Calculated properties

Compound	Symmetry	Method	Result
ZnAlSbTe	R3m	DFT-r2SCAN	λ (r2SCAN, 0.1 holes/atom) 0.38; r2SCAN logarithmically averaged phonon energy ħω_log at a doping of 0.1 holes per atom 12.4 meV; superconducting Tc from an anisotropic r2SCAN calculation at a hole concentration of 0.1 per atom 0.4 K; SC transition temperature (r2SCAN, hole-doped, 0.1 h⁺/atom) 0.3 K
NdBiO₂Cl₂ (103) surface	P4mm	DFT-r2SCAN	surface energy 0.63 J/m²